| compound | space group | system | theory | result |
|---|---|---|---|---|
| Mo2IrCo2Pt3 | Pmm2 | - | v2-sregTM | net magnetic moment 0.55 μB/atom |
| TaCuB | Cmcm | pressurized to 8 GPa | HSE12s | volume 11.1 Å³/atom |
| TiNbN2 | P4/mmm | -0.8% biaxial strain in the (001) plane | DFT-LDA | computed band gap 0.00 eV |
| HfOSe | P4/nmm | ε_biax = -2.25% in the (110) plane | HSE | computed band gap 1.44 eV |